Computed values

According to r²SCAN, rhombohedral RbNa2Au3P2 (R-3m) has an energy spacing of the two uppermost valence bands of 0.00 eV.

At the r²SCAN level, hexagonal AuTi4N3 (P63/mmc) shows an ε_1 at 633 nm of -9.4 and an ε″(633 nm) of 22.

According to r²SCAN, monoclinic Ca3HfZr2As6 (C2/m) has a rigidity modulus of 52.4 GPa, a modulus of elasticity in tension of 128 GPa, a Poisson coefficient of 0.22, a theoretical density of 5.60 g/cm³, a B of 77.3 GPa and a universal anisotropy factor A_U of 0.59.

According to r²SCAN, tetragonal Hf3Ni2Zn (P4/mmm) has a magnitude of e²qQ/h at the Zn site of 1.47 MHz and a highest NQR transition frequency for Zn of 0.441 MHz.

According to r²SCAN, orthorhombic Cr3NiB2 (Fmm2) has a Cr 3d projected DOS at the Fermi level (states/eV per Cr atom) of 0.59, a Ni 3d projected DOS at the Fermi level (states/eV per Ni atom) of 0.43 and a B 2p projected DOS at the Fermi level (states/eV per B atom) of 0.10.

At the r²SCAN+rVV10 level, tetragonal Cs2TaI2Cl4 (I4/mmm) shows a magnetic moment of 0.11 Bohr magnetons per atom.

At the r²SCAN level, monoclinic Ti3NbFe (C2/m) shows a DOS(E_F) of 0.76 per eV per atom.

At the r²SCAN level, cubic ordered Ba0.5Ca0.5Sn2 (F-43m) shows an interband ε_2 at 0.5 eV of 369, an interband ε_2 at 0.75 eV of 109, an interband ε_2 at 1 eV of 46, an interband ε_2 at 1.25 eV of 22, an interband ε_2 at 1.5 eV of 17 and an interband ε_2 at 2 eV of 11.

According to r²SCAN, tetragonal TaPt6Zn (P4/mmm) has a DOS(E_F) (with SOC) of 0.49 per eV per atom and a cohesion energy calculated with SO coupling of 5.60 eV/atom.

At the r²SCAN level, hexagonal vanadium (V) (P63/mmc) shows a wavelength of the dip in reflectivity of 470 nm and a dip reflectance of 55 %.

At the r²SCAN level, Ta12NbO33 (C2) shows a Ta 5d projected DOS at the Fermi level (states/eV per Ta atom) of 0.002, a Nb 4d projected DOS at the Fermi level (states/eV per Nb atom) of 0.008 and an O 2p projected DOS at the Fermi level (states/eV per O atom) of 0.23.

According to r²SCAN+rVV10, Pb2AsAt (R-3m) has a DOS(E_F) (with SOC) of 0.07 per eV per atom.

According to r²SCAN+rVV10, monoclinic Cs2SnSeS2 (C2/m) has an elastic modulus c44 of 3.2 GPa, an elastic modulus c55 of 11.1 GPa, an elastic modulus c66 of 2.5 GPa, an elastic modulus c15 of 6.2 GPa, an elastic modulus c25 of 0.0 GPa and an elastic modulus c35 of -3.4 GPa.

At the r²SCAN level, monoclinic Na3IrF6 (P21/c) shows an electron effective mass along [010] of 5.8 m₀, an electron m* at 8° relative to the c axis of 7.4 m₀ and an electron eff. mass (8° off the (100) normal) of 11 m₀.

At the r²SCAN level, tetragonal Hf2ZrCu (P4/mmm) shows a Hf 5d projected DOS at the Fermi level (states/eV per Hf atom) of 0.80, a Zr 4d projected DOS at the Fermi level (states/eV per Zr atom) of 0.38 and a Cu 3d projected DOS at the Fermi level (states/eV per Cu atom) of 0.099.

At the r²SCAN level, tetragonal MnCo5Zn2 (I4/mmm) (remark: metallic, and in good metals electrons carry most of the heat) shows a Pugh ratio (K/G) of 1.80, a longitudinal sound velocity of 5.82 km/s, a shear sound velocity of 3.29 km/s, a mean sound velocity v_m of 3.66 km/s, a Debye temperature θ_D of 480 K and a lower limit of lattice thermal conductivity of 1.3 W/(m·K).